Simulation summary

At the optB88-vdW//rev-vdW-DF2 level, adsorbed SiH2CH3 on Ni–Si-terminated NiSi(010) (lattice constants ordered b < a < c) (remark: the same calculation in rev-vdW-DF2 missed its lab check; a bond is so stretched that an adsorbate may be little more than its pieces; some starts fell apart, so it may be short-lived) shows an energy of formation from CH4(g), SiH4(g) and H2(g) of -0.74 eV.